Computed values

With HISS, we obtain for a Ge dangling bond (backed by three Ge) with added F near the interface of GeO2 on Ge(001) (1.5 Å into the Ge from interface 2) (remark: one site in one model; shallow levels aren't counted; a lower structure may be missing) a stable charge across the gap of Ge of 0.00 e.